Simulation summary

Ti3Zr5N8 (#123), Nb incorporated on the Zr sublattice (site 3 of 3), doped with 5% niobium by LDA -> density of states within about 0.4 eV of the Fermi energy 0.389 states/eV per atom
InZnPt, (110)-oriented film, t ≈ 11 Å, outermost In atoms replaced with Sn by PBEsol -> work function φ 4.48 eV
Hf2Ba3O7 (#139), Sr incorporated on the Ba sublattice (9-fold site), substituted fraction x = 1/6 by HSE06 -> computed widest band gap in the vicinity of the Fermi level 5.150 eV, computed energy of the lowest unoccupied state relative to the highest occupied state 5.150 eV
Al4Ga3P3Sb4 (#8), neutral vacant Sb site (site 1 of 4), pure-element reservoirs, 42-atom supercell by LDA (remark: doubtful: it includes the strain energy of another functional's geometry) -> formation energy E_f 3.31 eV